gaseous InMe2(hfac)⁻ (doublet, anion of: (hexafluoroacetylacetonato)dimethylindium) was studied in ωB97X-D3(BJ), where its Hirshfeld charge on the In atom equals 0.63 e, its Hirshfeld charge on each methyl ligand equals -0.25 e, its Hirshfeld charge on the hexafluoroacetylacetonato ligand equals -1.13 e, its Hirshfeld spin population on the In atom equals 0.01, its Hirshfeld spin population on each methyl ligand equals 0 and its Hirshfeld spin population on the hexafluoroacetylacetonato ligand equals 0.98.
The reaction O-H* + SiMe3(NEt2) → O-SiMe3* + HNEt2 (SiMe3(NEt2) = (diethylamino)trimethylsilane) on a-SiO2 with a surface OH coverage of 4.1 per nm² (lateral cell area 1.45 nm², under 10 Pa of gas) was studied in transition-state theory on optB88-vdW//r²SCAN+rVV10 (remark: not checked against measurements; one patch of a glass that a learned potential made; the reference surface relaxed to a lower form; the slab has a lower form), where its Arrhenius activation energy of desorption of the gaseous product (250 °C) equals 0.67 eV and its log10 of the rate constant of desorption of the gaseous product in s⁻¹ (250 °C) equals 10.2.
Within ωB97M-V//r²SCAN+rVV10, the reaction O-[C3H9Si]* + MoO2Cl2 → O-MoO2Cl* + [C3H9Si]Cl at a full inhibitor layer of (dimethylamino)trimethylsilane (bound by SiMe3(NMe2) + H* → SiC3H9* + C2H7N; 3.4 per nm²), less one molecule per cell, on a-InGaZnO4 with a surface OH coverage of 6.9 per nm² (cell footprint 1.16 nm²) (remark: not checked against measurements; one patch of a glass that a learned potential made; other bonds change too; the slab has a lower form) is found to have a reaction energy (from the separated reactants to the adsorbed products) of -0.82 eV and a reaction energy (from the separated reactants to the separated products) of -0.33 eV.
Within rev-vdW-DF2, Mo(N(CH3)2)4 adsorbed on Mo(110) precovered with 9.1 NH per nm² (1.75 nm² cell) (remark: the layer rearranges into a higher form than its reference, and a lower one may exist) is found to have a net Bader charge on the adsorbate of -0.61 e, a work function change on adsorption of -0.27 eV and a highest harmonic wavenumber of the adsorbate of 3094 cm-1.
Tetrakis(dimethylamido)hafnium adsorbed on a full inhibitor layer of 1,2,4-triazole (bound by triazole + OH* → C2H2N3* + H2O; 4.2 per nm²) on a-HfO2 with a surface OH coverage of 6.7 per nm² (cell footprint 1.19 nm²) was studied in rev-vdW-DF2//r²SCAN+rVV10 (remark: not checked against measurements; one patch of a glass that a learned potential made), where its molecular adsorption energy (negative if bound) equals -1.13 eV.
Within DD-RSH-CAM, Cu on C's site in 3C-SiC (F-43m) (remark: a further charge may be stable; this method missed its lab check) is found to have a highest stable charge of 3 e.
A Cl atom (bonded to Si, and to Rh of the surface) of intact adsorbed SiCl2 on adsorbate-free Rh (111) facet (adsorption density 1.01 nm⁻²) was studied in RPBE ΔSCF on r²SCAN+rVV10 geometries (remark: its lab check passed, but had no case like this; at best metastable, as a reacted form is lower), where its core-level Cl 2p3/2 binding energy (from the Fermi level, calibrated to one measured line) equals 198.76 eV.
Within ωB97X-D3(BJ), gaseous SiCl4(NHMe2) (name: tetrachloro(dimethylamine)silicon) is found to have a shortest Si-Cl distance (center to ligand) of 2.073 Å, a longest Si-Cl distance (center to ligand) of 2.106 Å, a Si-N distance of 2.123 Å, a smallest Cl-Si-Cl angle of 94 degrees, a largest Cl-Si-Cl angle of 122 degrees and a smallest Cl-Si-N angle of 85 degrees.